First-principles data

CoRh(BO<sub>3</sub>)<sub>2</sub> in #148 (ISPIN = 1) was studied in r2SCAN+U, where its B<sub>0</sub> equals 236 GPa.